Q: What does HSE06 give for the H_i–H_i complex in ferroelectric orthorhombic HfO2 (charge +1, spin 1/2, about C1 symmetry, nucleus: H with 1 O at 1.04 Å and 2 Hf at 2.30 to 2.50 Å, part of the defect and with the most spin) (remark: this charge is never the stable one; the electron may be partly the host's own)?
A: The isotropic ¹H hyperfine coupling a is 44.7 MHz, the axial ¹H hyperfine coupling b (A∥ = a + 2b) is 21.8 MHz, the net spin on the atom (in its Voronoi cell) is 0.274 electrons, the net s spin on the atom (in its PAW sphere) is 0.013 electrons and the net p spin on the atom (in its PAW sphere) is 0.017 electrons.

Task: estimate the DD-PBE0 on HSE06 geometries result for the Ti_Si–H_i complex in β-Si3N4 (charge 0, spin 1/2, about Cs symmetry, nucleus: H with 1 N at 1.03 Å and 1 Ti at 2.32 Å, part of the defect, 2.32 Å from the atom with the most spin).
Answer: isotropic ¹H hyperfine coupling a 4.61 MHz, axial ¹H hyperfine coupling b (A∥ = a + 2b) 5.98 MHz and net spin on the atom (in its Voronoi cell) 0.015 electrons